We ran PBEsol on YScN2 (space group P3m1, No. 156) ((0001) in-plane biaxial strain of +1%) and found that its lattice constant a is 3.336 Å, its lattice constant c is 16.09 Å, its density is 5.201 g/cm³, its mean distance to the nearest neighbour is 2.332 Å, its shortest distance from Sc to its first shell of neighbours is 2.300 Å and its longest distance from Sc to its first shell of neighbours is 2.306 Å.